Simulation summary

formula, case, theory, remark, thermochemical reaction threshold ΔE(0 K) [eV]
the gas-phase ion-pair formation e⁻ + AlF(OH) → Al(OH)⁺ + F⁻ + e⁻, -, r2SCAN-D4//ωB97X-D3(BJ), not checked against measurements, 10.32
gas-phase ion-pair formation e⁻ + InH3(NCMe) → InH2(NCMe)⁺ + H⁻ + e⁻, NCMe: acetonitrile, B2GP-PLYP-D3(BJ)//ωB97X-D3(BJ), not checked against measurements, 7.84
dissociative ionization of gaseous Hf(SH)3 by electron impact to give Hf(SH)2 + SH⁺ + 2 e⁻, -, CCSD(T)//ωB97X-D3(BJ), not checked against measurements, 14.12
the gas-phase dissociative electron attachment e⁻ + Co(NH2) → Co⁻ + NH2, -, CCSD(T)//ωB97X-D3(BJ), not checked against measurements, 1.89
gas-phase DEA reaction PtCl2 + e⁻ → PtCl⁻ + Cl, -, ωB97M-V//ωB97X-D3(BJ), not checked against measurements, 1.31
the gas-phase dissociative electron attachment e⁻ + CF3CH2CHF2 → CF3CH2CHF + F⁻, "parent molecule: 1,1,1,3,3-pentafluoropropane", ωB97M-V//ωB97X-D3(BJ), not checked against measurements, 1.77
gas-phase dissociative ionization e⁻ + SnH2(thf) → SnH(thf)⁺ + H + 2 e⁻, thf: tetrahydrofuran, PBE0-D3(BJ)//ωB97X-D3(BJ), not checked against measurements, 8.42
gas-phase dissociative ionization e⁻ + RuCpCl(CO)2 → RuCp(CO)2⁺ + Cl + 2 e⁻, -, r2SCAN-D4//ωB97X-D3(BJ), not checked against measurements, 10.37